Computed values

1. ThOsH6 (R-3m), +1% biaxial strain in the (10-10) plane: PBEsol (remark: without LO-TO splitting) highest-frequency Γ mode without LO–TO splitting 2042 1/cm
2. Sr2ZrNbO6 (Pm), on the lattice of Sr2ZrTiO6: SevenNet-0 (machine-learned potential) (remark: without LO-TO splitting) highest-frequency Γ mode without LO–TO splitting 700 1/cm
3. HgBaCsSb (F-43m, No. 216): r2SCAN (remark: without LO-TO splitting) highest-frequency Γ mode without LO–TO splitting 89 1/cm
4. CsCuCdSe2 (Cmme): PET-OMat-S (machine-learned potential) (remark: without LO-TO splitting) highest-frequency Γ mode without LO–TO splitting 297 1/cm
5. SrBa3C8 (C2, No. 5), applied [100]–[010] shear of +3.6%: r2SCAN (remark: without LO-TO splitting) highest-frequency Γ mode without LO–TO splitting 1908 1/cm
6. BeBaGeO4 (Cm, No. 8): SevenNet-0+D3(BJ) (machine-learned potential) (remark: without LO-TO splitting) highest-frequency Γ mode without LO–TO splitting 845 1/cm
7. AlCdIrTi (F-43m, No. 216): PBEsol (remark: without LO-TO splitting) highest-frequency Γ mode without LO–TO splitting 269 1/cm
8. SnZnCa (C2/m, No. 12): PBEsol (remark: without LO-TO splitting) highest-frequency Γ mode without LO–TO splitting 196 1/cm
9. Zn2Ge2P2SbAs (P1, No. 1), +1.6% (001) biaxial strain: PBEsol (remark: without LO-TO splitting) highest-frequency Γ mode without LO–TO splitting 355 1/cm
10. RhKTe2 (P-3m1, No. 164): AM05 (remark: without LO-TO splitting) highest-frequency Γ mode without LO–TO splitting 206 1/cm
11. Au2MgCa (P4/mmm, No. 123): PET-OMat-S (machine-learned potential) (remark: without LO-TO splitting) highest-frequency Γ mode without LO–TO splitting 223 1/cm
12. W6AlTa (P4/mmm, No. 123): PBEsol (remark: without LO-TO splitting) highest-frequency Γ mode without LO–TO splitting 311 1/cm